Ru (P6$_3$/mmc, No. 194), kink in the close-packed ledges of alternating A and B character on the (0001) surface plane, non-reconstructed (-1 3 -2 18) vicinal slab, 6.7 Å kink separation, 8.4 Å terrace width, mean value for step types A and B by PBEsol (remark: the same calculation in r2SCAN+rVV10 missed its lab check) → energy cost of forming a single kink 316 meV, estimated mean separation of thermally excited kinks (25 °C, independent-kink approximation) 30000 nm, estimated mean separation of thermally excited kinks (200 °C, independent-kink approximation) 310 nm, estimated mean separation of thermally excited kinks (400 °C, independent-kink approximation) 32 nm
Mo (Im-3m, No. 229), step kink (step edge ∥ [1-11]) on the (110) surface, unreconstructed vicinal surfaces (13 11 -4) (kink separation 9.0 Å, terrace width 9.2 Å) and (11 7 -2) (kink separation 7.2 Å, terrace width 8.6 Å), mean of the step's two kinds of kink by r²SCAN+rVV10 on rescaled PBEsol geometries (remark: this method missed its lab check) → energy cost of forming a single kink 317 meV, estimated mean separation of thermally excited kinks (25 °C, independent-kink approximation) 31000 nm, estimated mean separation of thermally excited kinks (200 °C, independent-kink approximation) 320 nm, estimated mean separation of thermally excited kinks (400 °C, independent-kink approximation) 32 nm
Cu (Fm-3m, No. 225), step kink (step edge ∥ [011]) on the (100) surface, modeled as a stepped and kinked (11 -2 1) surface, not reconstructed, inter-kink distance = 7.6 Å, terrace width = 9.3 Å by r²SCAN+rVV10 on rescaled PBEsol geometries (remark: this method missed its lab check; not converged with the slab's thickness or the k-mesh) → energy cost of forming a single kink 135 meV, estimated mean separation of thermally excited kinks (25 °C, independent-kink approximation) 24 nm, estimated mean separation of thermally excited kinks (200 °C, independent-kink approximation) 3.7 nm, estimated mean separation of thermally excited kinks (400 °C, independent-kink approximation) 1.5 nm
Rh (Fm-3m, No. 225), kink in the A-type step on the (111) surface, modeled as a stepped and kinked (9 7 13) surface, not reconstructed, inter-kink distance = 6.7 Å, terrace width = 8.9 Å by RPBE on rescaled PBEsol geometries (remark: the same calculation in r2SCAN+rVV10 missed its lab check) → energy cost of forming a single kink 179 meV, estimated mean separation of thermally excited kinks (25 °C, independent-kink approximation) 140 nm, estimated mean separation of thermally excited kinks (200 °C, independent-kink approximation) 11 nm, estimated mean separation of thermally excited kinks (400 °C, independent-kink approximation) 3.2 nm
W (Im-3m, No. 229), step kink (step edge ∥ [001]) on the (110) surface, modeled as a stepped and kinked (10 5 -1) surface, not reconstructed, inter-kink distance = 7.9 Å, terrace width = 6.7 Å by r²SCAN+rVV10 on rescaled PBEsol geometries (remark: this method missed its lab check; negative in at least one functional, perhaps from numerical error or the kinks' interaction) → energy cost of forming a single kink -68 meV